When Ga2CoY5 (Pbam) is calculated with r²SCAN, the mean Bader charge (Y) is 1.34 e, the mean Bader charge (Co) is -2.48 e and the mean Bader charge (Ga) is -2.12 e.